Calculated properties

| compound | symmetry | theory | remark | result |
|---|---|---|---|---|
| MgPSe3 | R-3 | GLLB-SC | - | electron band mass 0.65 m_e |
| Au4Ti | Pnma | EAM (force field) | without LO-TO splitting | maximum zone-center phonon frequency (no LO-TO splitting) 189 cm-1 |